Ba2CuAgN (P4/mmm, #123) | SevenNet-0 (machine-learned potential) | lowest zone-centre optic mode frequency (negative when imaginary): 45.82 cm-1
B3Al2N3P2 (R3m, #160) | r2SCAN meta-GGA (remark: without LO-TO splitting) | highest Γ-point phonon frequency: 975 cm-1
Hf2ZrCN2 (P3m1, #156), under uniaxial strain of -1.5% in the [11-20] direction | SevenNet-l3i5 (machine-learned potential) | strain energy per atom: 2.864 meV atom⁻¹ | uniaxial tensile stress (negative in compression): -5.014 GPa
Pt5Cd (P4/mmm, #123) | HSE06 hybrid DFT | D(E) averaged from about 0.2 eV below to about 0.2 eV above EF: 0.779 states/eV per atom